Mg$_{2}$BeHg$_{9}$S$_{6}$Te$_{6}$ [Cm, monoclinic] by r2SCAN => average Be nearest-neighbor distance 2.091 Å, average Mg nearest-neighbor distance 2.413 Å